Calculated properties

At the r2SCAN+rVV10//rev-vdW-DF2 level, dissociation of adsorbed RuF₅ into RuF₄* and F* on the Ru/Si-terminated (110) surface of CsCl-type RuSi at a Cl precoverage of 6.2 nm⁻² (slab cell with a surface area of 0.97 nm²) (remark: the same calculation in rev-vdW-DF2 missed its lab check on clean surfaces' barriers; the surface itself rearranges; an adsorbed state may be short-lived; the saddle has no imaginary mode on a rigid slab; the search may have missed a lower arrangement of the layer) shows an activation energy from the adsorbed reactant of 0.03 eV.

According to rev-vdW-DF2, (CH$_{3}$)$_{3}$CNH$_{2}$* dissociation to CH$_{3}$C(CH$_{2}$)(CH$_{3}$)NH$_{2}$* and H* on the Mo(110) surface with 2.3 preadsorbed EtCp ligands per nm² (lateral cell area: 1.75 nm²) (remark: this method missed its lab check on clean surfaces' barriers) has an activation energy from the adsorbed reactant of 0.77 eV.

According to RPBE//rev-vdW-DF2, the reaction Ru(C6H6)(tmm)* → Ru(tmm)* + C6H6* on Ru(0001) precovered with 7.5 NH per nm² (1.59 nm² cell, tmm: trimethylenemethane) (remark: the layer has a lower arrangement that the search missed; the path may rise further; only an estimate, as no saddle converged; the reactant is unbound in this method, so this means little) has an activation energy from the adsorbed reactant of 0.89 eV.

According to r2SCAN+rVV10//rev-vdW-DF2, splitting of chemisorbed AlI$_{2}$ into adsorbed AlI and an iodine adatom on Al-terminated NiAl(100) (remark: the same calculation in rev-vdW-DF2 missed its lab check; an adsorbate has partly split) has an activation energy from the adsorbed reactant of 0.07 eV.